With HSE06, we obtain for a (010)-oriented double perovskite Ca2ScSbO6 surface (8.5 Å thick film) an electron affinity χ of 3.16 eV. With r²SCAN, we obtain for the (001) surface of CaZnSn (Pnma) (11.9 Å film) a D(E) averaged from about 0.2 eV below to about 0.2 eV above EF of 0.243 states/eV per atom. Calculations on a (100)-oriented CaHfS3 surface (Pnma, #62) (13.9 Å thick film) with HSE06 yield a computed lowest direct bandgap of 2.803 eV. Calculations on a manganese-on-titanium substitution (Mn(Ti)) in C15 TiCr2 (substituted fraction x = 1/8) with SOGGA yield a D(E) averaged from about 0.4 eV below to about 0.4 eV above EF of 0.776 states/eV per atom, a degree of spin polarisation around EF of 14.59 %, a net magnetic moment of the simulation cell (spin only) of 1.343 μB and a highest spin magnetic moment among all atomic sites of 1.966 μB. With HSEsol, we obtain for a (100)-oriented Rb2CaCl2I2 surface (I4/mmm, #139) (10.6 Å thick film) an electron affinity χ of 1.53 eV. With PBEsol, we obtain for Nb8Ta3AlMo4 (Pm-3m, #221) a ΔHf of -0.07 eV atom⁻¹. With r2SCAN+rVV10, we obtain for CaH2 (Fm-3m, #225) a median optical transition energy of 6.681 eV. Calculations on a (001)-oriented BaPdIn surface (C2/m, #12) (22.8 Å thick film) with HSE06 yield a D(E) averaged from about 0.2 eV below to about 0.2 eV above EF of 0.548 states/eV per atom. Calculations on a silver-on-gold substitution (Ag(Au)) in NiAu2 (I4/mmm, #139) (substituted fraction x = 1/18) with N12 yield a D(E) averaged from about 0.4 eV below to about 0.4 eV above EF of 1.140 states/eV per atom. Calculations on the neutral oxygen vacancy (V(O)) in CoCNO2H5Cl2 (C2/c, #15) (48 atoms/cell) with rVV10 (remark: doubtful: the cell isn't fully relaxed) yield a net magnetic moment of the simulation cell (spin only) of 10 μB and a highest spin magnetic moment among all atomic sites of 2.497 μB. With HSE06, we obtain for a (010)-oriented BaAs3 surface (P21/c, #14) (11.7 Å thick film) a computed energy band gap of 0.00 eV. With PET-OMat-S (machine-learned potential), we obtain for a (110)-oriented Mg5Zn surface (P4/mmm, #123) (6.7 Å thick film) a surface energy of 0.63 J m-2.